DFT results

r2SCAN+rVV10 and r2SCAN predicts that orthorhombic BaSrZnAs2 in Cmc21, orthorhombic (remark: signs depend on the cell's orientation) has a piezoelectric strain coefficient (d15) of 4.1 pC/N, a piezoelectric strain coefficient (d24) of 18.5 pC/N, a piezoelectric strain coefficient (d31) of 4.5 pC/N, a piezoelectric strain coefficient (d32) of 23.7 pC/N and a piezoelectric strain coefficient (d33) of -37.8 pC/N.
r2SCAN meta-GGA gives triclinic Ca4Ti4GeSi3O20 in P1, triclinic (remark: signs depend on the cell's orientation) a piezoelectric strain coefficient (d21) of 0.0 pC/N, a piezoelectric strain coefficient (d22) of -8.7 pC/N, a piezoelectric strain coefficient (d23) of 0.2 pC/N, a piezoelectric strain coefficient (d24) of -0.5 pC/N, a piezoelectric strain coefficient (d25) of 0.1 pC/N and a piezoelectric strain coefficient (d26) of 12.8 pC/N.
r2SCAN+rVV10 and r2SCAN predicts that monoclinic InAl2As3 in Cc, monoclinic (remark: signs depend on the cell's orientation) has a piezoelectric strain coefficient (d31) of 0.1 pC/N, a piezoelectric strain coefficient (d32) of 0.3 pC/N, a piezoelectric strain coefficient (d33) of -0.4 pC/N and a piezoelectric strain coefficient (d35) of -0.1 pC/N.
r2SCAN meta-GGA gives rhombohedral MgPdO3 in R3c, rhombohedral (remark: signs depend on the cell's orientation) a piezoelectric strain coefficient (d15) of -1.2 pC/N, a piezoelectric strain coefficient (d22) of -1.4 pC/N, a piezoelectric strain coefficient (d31) of -1.8 pC/N and a piezoelectric strain coefficient (d33) of 3.4 pC/N.
r2SCAN+rVV10 and r2SCAN predicts that Cd2Sn2AsP3 in C2 (remark: signs depend on the cell's orientation) has a piezoelectric strain coefficient (d34) of -1.6 pC/N and a piezoelectric strain coefficient (d36) of -1.8 pC/N.
r2SCAN+rVV10 and r2SCAN gives tetragonal Ba2Ca2BiSbS in I4mm, tetragonal (remark: signs depend on the cell's orientation) a piezoelectric strain coefficient (d15) of -0.2 pC/N, a piezoelectric strain coefficient (d31) of 0.1 pC/N and a piezoelectric strain coefficient (d33) of -0.8 pC/N.
r2SCAN+rVV10 and r2SCAN gives MgZnTe2 in Cm (remark: signs depend on the cell's orientation) a piezoelectric strain coefficient (d31) of -2.0 pC/N, a piezoelectric strain coefficient (d32) of 0.4 pC/N, a piezoelectric strain coefficient (d33) of 1.8 pC/N and a piezoelectric strain coefficient (d35) of 0.6 pC/N.
r2SCAN meta-GGA gives rhombohedral AgBS2 in R3c, rhombohedral (remark: signs depend on the cell's orientation) a piezoelectric strain coefficient (d15) of 5.2 pC/N, a piezoelectric strain coefficient (d22) of 4.1 pC/N, a piezoelectric strain coefficient (d31) of -2.9 pC/N and a piezoelectric strain coefficient (d33) of 10.0 pC/N.
r2SCAN meta-GGA predicts that monoclinic SrGeS2 in Pm, monoclinic (remark: signs depend on the cell's orientation) has a piezoelectric strain coefficient (d31) of -3.3 pC/N, a piezoelectric strain coefficient (d32) of 1.8 pC/N, a piezoelectric strain coefficient (d33) of -3.0 pC/N and a piezoelectric strain coefficient (d35) of -13.8 pC/N.
r2SCAN+rVV10 and r2SCAN predicts that hexagonal Mo2SeS3 in P-6m2, hexagonal (remark: signs depend on the cell's orientation) has a piezoelectric strain coefficient (d22) of 0.0 pC/N.
r2SCAN meta-GGA predicts that orthorhombic Y3InO6 in Cmc21, orthorhombic (remark: signs depend on the cell's orientation) has a piezoelectric strain coefficient (d15) of 4.7 pC/N, a piezoelectric strain coefficient (d24) of 12.1 pC/N, a piezoelectric strain coefficient (d31) of -3.6 pC/N, a piezoelectric strain coefficient (d32) of 7.4 pC/N and a piezoelectric strain coefficient (d33) of 0.7 pC/N.
r2SCAN+rVV10 and r2SCAN predicts that CuAu-I InAlAs2 (remark: signs depend on the cell's orientation) has a piezoelectric strain coefficient (d15) of 0.8 pC/N and a piezoelectric strain coefficient (d31) of 0.3 pC/N.
r2SCAN meta-GGA gives tetragonal Zr3Pd4Bi4 in I-42m, tetragonal (remark: signs depend on the cell's orientation) a piezoelectric strain coefficient (d14) of -0.2 pC/N and a piezoelectric strain coefficient (d36) of -0.4 pC/N.
r2SCAN+U and HSE06 predicts that tetragonal CrSnMoO6 in P42nm, tetragonal (remark: signs depend on the cell's orientation) has a piezoelectric strain coefficient (d15) of 1.7 pC/N, a piezoelectric strain coefficient (d31) of 0.4 pC/N and a piezoelectric strain coefficient (d33) of -0.7 pC/N.
r2SCAN+rVV10 and r2SCAN gives monoclinic C4H2N5O6Rb in Pc, monoclinic (remark: signs depend on the cell's orientation) a piezoelectric strain coefficient (d11) of 4.1 pC/N, a piezoelectric strain coefficient (d12) of -1.5 pC/N, a piezoelectric strain coefficient (d13) of -3.7 pC/N, a piezoelectric strain coefficient (d15) of -1.3 pC/N, a piezoelectric strain coefficient (d24) of 19.3 pC/N and a piezoelectric strain coefficient (d26) of -3.3 pC/N.
r2SCAN+rVV10 and HSE06 gives Fe2SeS in P4mm (remark: signs depend on the cell's orientation) a piezoelectric strain coefficient (d15) of -2.2 pC/N, a piezoelectric strain coefficient (d31) of -0.9 pC/N and a piezoelectric strain coefficient (d33) of 0.5 pC/N.